{"compound": "rhombohedral CaPdBi2O6", "space_group": "R3", "method": "PBEsol", "modulus of rigidity (Hill average) [GPa]": 36.55, "Hill Young's modulus E_H [GPa]": 98.10, "single-crystal elastic constant C11 [GPa]": 175.2, "single-crystal elastic constant C12 [GPa]": 118.0, "single-crystal elastic constant C13 [GPa]": 70.24}
{"compound": "trigonal HfW4Se10", "space_group": "P-3m1", "method": "N12", "density of states N(E) averaged over approximately E_F ± 0.4 eV [states/eV per atom]": 0.461}
{"compound": "cubic PtAg3", "space_group": "Pm-3m", "system": "uniaxial strain ∥ [001]: +1%", "method": "EAM (force field)", "elastic strain energy [meV atom⁻¹]": 0.352, "uniaxial stress (tension positive) [GPa]": 0.707}
{"compound": "orthorhombic Rb2Au2HfS4", "space_group": "C222", "system": "in the unit cell of Rb2Ag2HfS4", "method": "HISS+SOC", "remark": "without LO-TO splitting", "highest Γ-point phonon frequency [cm^-1]": 374}
{"compound": "rhombohedral Hf2PtSe6", "space_group": "R-3", "method": "HSE06+D3(BJ)", "computed VBM–CBM gap [eV]": 1.20}
{"compound": "layered LiMoO2", "space_group": "R-3m", "system": "under 4 GPa pressure", "method": "PBEsol+DMFT", "long-time d-shell moment in the paramagnet (maximum over sites) [Bohr magnetons]": 0.123, "largest instantaneous d-electron local moment [Bohr magnetons]": 1.619, "m*/m_band": 1.152}
{"compound": "tetragonal Cd2MgS2Te", "space_group": "I-4m2", "method": "AK13", "average electron effective mass [m0]": 0.30}
{"compound": "tetragonal NaCuGaBO4", "space_group": "I-4", "method": "PBEsol", "formation energy per atom [eV/atom]": -1.71}